Computed values

Formula	Symmetry	System	Theory	Remark	Result
Sr2CuInO3S	P4/nmm	-	MACE-MPA-0 (machine-learned potential)	-	lowest zone-center optical phonon frequency (negative if imaginary) -69.97 cm^-1
Hg2 Li2 P1 Sb1	R3m, #160	uniaxial [1-100] strain of -1%	rSCAN	-	DOS within ~0.2 eV of EF 0.065 states/eV per atom
Ga2 In2 S3 Se1	P3m1, #156	P = 1.5 GPa	r2SCAN+D3(BJ)	-	atomic volume 23.6 A^3/atom
Cd3 Hg1 Te4	R3m, #160	-	DFT (r2SCAN)	-	lowest zone-center optical phonon frequency (negative if imaginary) 19.51 cm^-1
LaPd2Ga	R-3m	-	PBEsol+DMFT	-	largest long-lived d-shell local moment in the paramagnetic state 0.004 μB; largest instantaneous d-electron local moment 0.728 μB; mass enhancement m*/m 1.009
Ta4NbW	C2/m	-0.8% biaxial strain in the (010) plane	DFT (PBEsol)	without LO-TO splitting	highest-frequency Γ mode without LO–TO splitting 214 cm^-1
SrCaCdS3	C2/c	-	MACE-MPA-0+D3(BJ) (machine-learned potential)	without LO-TO splitting	highest-frequency Γ mode without LO–TO splitting 276 cm^-1
N2 Sr1 Zr1	P4/nmm, #129	keeping the SrTiN2 lattice	GW (G₀W₀@PBE)	-	calculated bandgap energy 1.91 eV
Cs1 P1 S1 Se2	Immm, #71	uniaxial [100] strain of -0.8%	hybrid DFT (HSE06)	-	cell parameter a 7.475 angstrom; b lattice parameter 9.647 angstrom; unit-cell parameter c 9.898 angstrom; D_calc 3.293 g/cm3; mean nearest-neighbor separation 2.468 angstrom; shortest bond length from S to its first coordination sphere 2.141 angstrom
S3 Se1 Te3 Y4	C2, #5	-	hybrid DFT (HSE06)	-	calculated bandgap energy 2.18 eV
Ge1 Si7	Cm, #8	-0.8% (001) biaxial strain	LC-ωPBE	-	calculated lowest direct bandgap 5.806 eV; strain energy per atom 1.837 meV atom⁻¹; mean biaxial stress (tension positive) -1.873 GPa
Ag1 I4 Li2 Na1	I-42m, #121	-	DFT (PBEsol)	-	formation energy from the elements -1.10 eV atom⁻¹
In2Ga2AlP5	R3m	-	hybrid DFT (HSE06)	-	calculated bandgap energy 1.76 eV
kesterite Ag2ZnSiS4	-	-	DFT (PBEsol)	-	ε(0) 9.4
TiAl3-type NbGa3	-	uniaxial [001] strain of -0.8%	DFT (r2SCAN)	-	lowest zone-center optical phonon frequency (negative if imaginary) 89.51 cm^-1
Ir2 Zn1 Zr1	P4/mmm, #123	under biaxial strain of +1.5% in the (110) plane, other dimensions fixed	PET-OMat-S (machine-learned potential)	-	lowest zone-center optical phonon frequency (negative if imaginary) 108.0 cm^-1
N1 Sc1 Zr1	P-6m2, #187	+1.5% (11-20) biaxial strain	r2SCAN+SOC	-	DOS within ~0.2 eV of EF 0.344 states/eV per atom; strain energy per atom 5.942 meV atom⁻¹; mean biaxial stress (tension positive) 3.896 GPa
Al1 As2 B3 P2	P3m1, #156	under biaxial strain of +2% in the (0001) plane, other dimensions fixed	HSEsol	-	strain energy per atom 10.51 meV atom⁻¹; mean biaxial stress (tension positive) 5.787 GPa
C4 Ge5 Si1	Cm, #8	-	GFN1-xTB (tight binding)	-	B0 121 GPa
LaAg2Zn	R-3m	-	hybrid DFT (HSE06)	-	atomic volume 23.0 A^3/atom
Be8 O7 Se1	P3m1, #156	-	DFT (LDA)	-	conduction-band effective mass 0.55 m_0
Mg1 Rh2 Y2	Immm, #71	-	DFT (PBEsol)	-	DOS within ~0.2 eV of EF 0.535 states/eV per atom
Ir1 La6 O12	R-3, #148	-	DFT (PBEsol)	without LO-TO splitting	highest-frequency Γ mode without LO–TO splitting 660 cm^-1
Mg2CdZn2S5	I-4m2	-	hybrid DFT (HSE06)	-	calculated bandgap energy 3.25 eV